Calculated properties

Na8TiSn3O12 (space group C2); HSE (remark: doubtful: it includes the strain energy of another functional's geometry); energy of mixing from Na2TiO3 and Na2SnO3 in the C2/c structure: 12.61 meV/atom